Calculated properties

When Zr2Al3 (space group Fdd2) (r2SCAN structure, axes c < a < b) is calculated with r2SCAN with spin–orbit coupling + Boltzmann transport with a constant mean free path (remark: not checked against measurements), the orbital MR (B ⊥ I, Bλ = 100 T nm, three-axis average) is 1.5 %, the orbital MR (B ⊥ I, Bλ = 1000 T nm, three-axis average) is 42 %, the ordinary (orbital) longitudinal magnetoresistance averaged over three axes at a field–mean-free-path product of 100 T nm is 0.51 % and the ordinary (orbital) longitudinal magnetoresistance averaged over three axes at a field–mean-free-path product of 1000 T nm is 15 %.

We ran HISS on interstitial chlorine in amorphous indium gallium oxide (In:Ga = 2:1) (at a site where it rests at charge -1 as a chloride ion, with Cl bonded to In at 2.51 Å, In at 2.53 Å, Fermi level at the conduction band minimum, against ½Cl2) (remark: a learned potential made the glass; not checked against measurements; one site in one model) and found that its E^f (q = -1) is -0.50 eV.

We ran PBEsol on adsorbed atomic Se on the (111) surface of Cu (space group Fm$\bar{3}$m, cubic) (unreconstructed, with the A step (close-packed, with a square microfacet), on the vicinal (557) surface with terraces 12.4 Å wide, one Se per 7.6 Å of step, with Se at the step, in an hcp hollow, bonded to 2 Cu of the step's edge and 1 Cu of the terrace) and found that its height h above the ideal (unrelaxed) step edge is 1.71 Å, its Δx from the unrelaxed step edge (+x towards the lower terrace) is -0.67 Å and its shortest Se-Cu interatomic distance is 2.31 Å.

We ran r2SCAN+rVV10 on rescaled PBEsol geometries on the step along [1-10] on the (110) surface of AlNi (space group Pm$\bar{3}$m, cubic) (unreconstructed, one layer high, from the vicinal (3 3 -1) surface with terraces 8.6 Å wide, second lowest-energy edge termination in PBEsol at midway chemical potentials, whose least coordinated atom is Ni with 7 neighbours, with 0.5 fewer Al atoms per period than the crystal and its terraces would have) (remark: this method missed its lab check) and found that its formation energy per step period at the center of the chemical potential range bounded by the pure elements is 977 meV, its step formation energy β per unit length (chemical potentials halfway between the elemental limits) is 241.7 meV/Å, its E$_{step}$ per period (Ni-rich, μ_Ni = μ of pure Ni) is 632 meV and its E$_{step}$ per period (Al-rich, μ_Al = μ of pure Al) is 1321 meV.